According to r²SCAN+U, F6InMoSr (#163) has a fully spin-polarised energy range at the top of the valence band of 0.47 eV and a spin splitting between the conduction band edges of 0.05 eV.
At the r2SCAN level, AlLa2Ni2Zn3 (#8) shows a density of states at the Fermi energy of 0.36 per eV per atom.
At the r²SCAN+rVV10 level, C11H20AuClN2 (C2/c) shows a calculated minimum direct energy gap of 4.46 eV and a calculated band gap including spin-orbit coupling of 4.27 eV.
According to HSE06, Np2PuRb3S6 (#12) has a calculated electronic band gap of 1.4 eV.
According to r2SCAN, MgPd6Pt2 (P42/mnm) has a Fermi-level density of states g(EF) in the presence of SOC of 1.09 per eV per atom.
According to r²SCAN+U+rVV10, CoF12Sb2 (#2) has a mean atomic spin moment of cobalt including its induced spin density of 3 μ_B.
According to r2SCAN, wurtz-stannite CdLi2S4Si has an energy spacing of the two uppermost valence bands of 0.13 eV.
At the r2SCAN level, CaLa2PtO6 (P21/c) shows an avg. Bader vol. (Ca) of 10.7 Å³, an avg. Bader vol. (La) of 18.4 Å³, an avg. Bader vol. (Pt) of 12.3 Å³ and an avg. Bader vol. (O) of 13.0 Å³.
At the r2SCAN level, NbWIr6 (P4/mmm) shows a Re(ε) at 633 nm of 20 and a dielectric loss factor ε″ at 633 nm wavelength of 45.
At the r2SCAN level, Sc3Pd12Bi (P4/mmm) shows a L* of 81, a CIE a* of -2, a b* coordinate in CIELAB colour space of -6 and a C* (CIELAB color) of 7.
According to r2SCAN, Ca2Ag2In3 (C2/m) has an EFG tensor eigenvalue Vzz for Ca of -0.81 ×10²¹ V/m², an asymmetry parameter η of the Ca EFG tensor of 0.55, an abs(CQ) for Ca of 0.801 MHz, a position of the highest-frequency peak in the calcium NQR spectrum of 0.166 MHz, an EFG tensor eigenvalue Vzz for Ag of 5.36 ×10²¹ V/m² and an asymmetry parameter η of the Ag EFG tensor of 0.32.
According to r²SCAN+U, CoGa2O4 (P4122) has an E_above_hull of 14 meV/atom and a D_calc of 6.07 g/cm3.